Compound  Symmetry  Case  Theory  Remark  Electron affinity [eV]  measured
KMgAs (potassium magnesium arsenide)  No. 186  (11-20)-oriented surface, slab thickness = 4.5 Å  PBE  -  1.86  -
Ag2CO3  P21/m  (001) surface, 4.9 Å film  PBE  -  4.32  -
BeCd2SSe2 (010) surface  No. 44  slab thickness = 12.3 Å  PBE  -  4.04  -
zinc-blende SiGe  F-43m  (110) surface, 9.8 Å film, hydrogen-capped  r2SCAN+rVV10  -  3.37  -
2H-CdI2  P-3m1  sheet, 1 layer  HSE06@PBE  -  3.56  -
GaAlP2  Pmc21  (010) surface, 20.2 Å film  PBE  -  4.08  -
GaAlAs2  Pmc21  (010) surface, 20.8 Å film  PBE  -  3.70  -
orthorhombic calcium chloride (010) surface  No. 58  slab thickness = 6.5 Å  PBE  -  2.50  -
cinnabar-type cadmium telluride (10-10) surface  -  slab thickness = 13.3 Å  PBE  -  3.52  CdTe (zinc blende, F-43m): electron affinity 4.3 eV
CuPt-ordered Ga2PAs (11-20) surface  No. 160  slab thickness = 5.9 Å  PBEsol  -  4.98  -
In2GaSb2As (010) surface  No. 8  slab thickness = 9.0 Å  PBE  -  3.90  -
chalcopyrite AgGaS2  I-42d  (110) surface, 10.0 Å film  PBEsol  -  4.31  -
Cu2ReBr6 (copper rhenium bromide)  No. 148  sheet, 2-layer  rev-vdW-DF2  -  5.44  -
SiSn  Pmm2  (100) surface, 14.9 Å film, hydrogen-capped  r2SCAN  -  3.65  -
GaAlN2 (gallium aluminum nitride)  No. 8  (010)-oriented surface, slab thickness = 4.7 Å  HSE06@PBE  -  3.45  -
Cd2HgS2Te  P3m1  (11-20) surface, 6.4 Å film  PW91  -  4.15  -
In2TeSe  No. 156  sheet, 1-layer slab  r2SCAN+D3(BJ)  doubtful  4.33  -
In4AlP3Sb2 (010) surface  No. 160  slab thickness = 4.3 Å  PBEsol  -  3.66  -
KLuF4  R-3m  (11-20) surface, 5.9 Å film  PBE  -  2.05  -
Ba2SnO4 (barium orthostannate)  No. 139  (001)-oriented surface, slab thickness = 20.2 Å  r2SCAN+rVV10  -  1.11  -
SnPbGe2 (tin lead germanide)  No. 31  (100)-oriented surface, slab thickness = 4.4 Å  LDA  -  4.53  -
NaGeN  P63mc  (11-20) surface, 7.8 Å film  PBE  -  2.24  -
MoSe2 (molybdenum diselenide)  -  sheet  PBE  -  3.86  -
4H-ZnS  P63mc  (11-20) surface, 5.7 Å film  LDA  -  3.58  ZnS (cubic, F-43m): electron affinity 3.9 eV (298 K)